Simulation summary

Formula  Symmetry  Case  Functional  Remark  Result
bare, unpassivated (110) In0.5Ga0.5As  -  Cl atom (bonded to Hf, and to In of the surface) of intact adsorbed HfCl4, coverage 0.69 per nm²  HSE06 ΔSCF on r2SCAN+rVV10 geometries  not checked against measurements; the alloy is an ordered stand-in  core-level Cl 2p3/2 binding-energy shift (relative to Cl bonded to Hf in gaseous HfCl4) -1.89 eV
amorphous In-Ga-Zn oxide (In:Ga:Zn = 3:1:1)  -  In atom (neighbours O at 2.05, 2.07, 2.08, 2.13 and 2.24 Å; nearest metal Ga at 3.09 Å), defect-free, quenched sample 8  LAK ΔSCF on r2SCAN geometries  not checked against measurements; a learned potential made the glass  core-level In 3d binding-energy shift (relative to its element's mean in the defect-free film) -0.06 eV
amorphous oxide of In and Zn in the atomic ratio 1:5  -  O atom (bonded to 4 Zn; 2.88 Å from the defect) at an O vacancy holding two H (charge +2; as one H on metal and a hydroxyl; the missing O was bonded to 4 Zn; nearest metals Zn at 1.7 Å, Zn at 2.0 Å, Zn at 2.2 Å, Zn at 2.6 Å and In at 3.1 Å)  r²SCAN  not checked against measurements; a learned potential made the glass; includes a lasting rearrangement of the glass; without the cell's charged background, about 0.2 eV higher per unit of positive charge; with the core hole its sign may differ  initial-state O 1s binding-energy shift (relative to its element's mean in the defect-free film) 0.24 eV; initial-state O 1s binding-energy shift (relative to the same atom without the defect) -0.04 eV
Nb4N3  I4/mmm  Sc on Nb's site, the lowest of the inequivalent sites  PBEsol on r2SCAN geometries  not checked against measurements  solution energy (against bulk Sc and bulk Nb) -1.52 eV
beta-Si3N4  P63/m  Mg on Si's site next to P on Si's site, charge +1, spin 1, about C1 symmetry, nucleus: N with 2 Si at 1.72 to 1.74 Å and 1 Mg at 1.98 Å, 3.17 Å from the atom with the most spin  HSE  -  net p spin on the atom (in its PAW sphere) 0.460 electrons
tungsten mononitride  Pm-3m  diffusion of interstitial vanadium  r²SCAN  not checked against measurements; a lower path may be missing  migration barrier (in all three dimensions) 6.79 eV; solution energy at the highest saddle (against bulk V) 5.09 eV
hydroxylated α-Al2O3(0001) surface bearing 15.3 bridging OH per nm²  -  reaction O-H* + (O)2Ta(NtBu)(NEt2)* → (O)3Ta(NtBu)* + HNEt2 (later ligand exchange; following O-H* + Ta(NtBu)(NEt2)3 → O-Ta(NtBu)(NEt2)2* + HNEt2 and then O-H* + O-Ta(NtBu)(NEt2)2* → (O)2Ta(NtBu)(NEt2)* + HNEt2; the grafted Ta is bonded to two O and one OH of the surface), 1.37 nm² cell  r2SCAN+rVV10  -  H-N distance at the transition state (a bond that the reaction forms) 1.36 Å; O-H distance at the transition state (a bond that the reaction breaks) 1.18 Å; Ta-N distance at the transition state (a bond that the reaction breaks) 2.17 Å; lower bound on the transition state's imaginary frequency 983 cm-1
Al2Sc  Fd-3m  isolated 1.53 nm thick (111) slab, 13 atomic layers, both faces Al-terminated and cut 1.64 Å above the next Sc layer  RPBE on rescaled r2SCAN geometries  not checked against measurements  excess energy over the bulk crystal (0 K, surplus atoms referred to Al metal) 0.124 eV/atom; excess energy per nominal surface area (0 K, surplus atoms referred to Al metal) 0.82 J/m²
HF-induced splitting of YF2(H2O)-OY(OH)2(H2O) (Y2O3 model cluster) at its Y–O bond with H3O⁺ as co-reactant under aqueous conditions  -  3 further explicit waters, etchant at 1 mol/L, its parts already together, a path on which the metal first binds the new group  ωB97M-V/SMD//B3LYP-D4  this method missed its lab check; includes the metal's uptake of water; the metal may hold too few waters; forms with a further bridge, which can be much lower, were left out  Gibbs energy of the reactant complex relative to the separated reactants (25 °C) -204.1 kJ/mol; Gibbs energy of the first transition state relative to the separated reactants (Y-F forms, 25 °C) -182.5 kJ/mol; Gibbs energy of the product complex relative to the separated reactants (25 °C) -209.4 kJ/mol
[Hf(C5H9NO2)(OH)4(H2O)](aq)  -  octahedral, singlet, ligand bound by 1 carboxyl O, protonated at amine N; ligand, in any protonation state: L-prolinate  ωB97M-V/SMD//B3LYP-D4 with no outer waters  -  HOMO energy -10.421 eV; LUMO energy (may be a diffuse state) 0.727 eV; continuum solvation energy -280.6 kJ/mol; dipole moment 27.49 D
clean (110) face of SnO2 in the tetragonal rutile structure  -  etch step *OH + *OH → *O + H2O(g) (H2O forming from OH and a neighbouring OH; once the site has reacted with 2 HBr), 1.29 nm² cell  r2SCAN+rVV10  sensitive to the slab's thickness; the initial surface may have a lower form  zero-point correction to the activation barrier -0.13 eV; zero-point correction to the reaction energy (to the separated products) -0.13 eV
parallel bilayer of CdI2-type ZnCl2 on GaS in AbbA CaB stacking  -  sites lettered from the bottom, anions in capitals, strained to a common lattice  optB86b-vdW  not checked against measurements  energy relative to AbbA BcA stacking 0.43 meV per unit cell; interlayer spacing between the facing atomic planes 3.119 Å; electrostatic potential step (vacuum above minus below) 88.3 mV; interlayer shear mode of rigid layers 16.5 cm-1; interlayer breathing mode of rigid layers 33.2 cm-1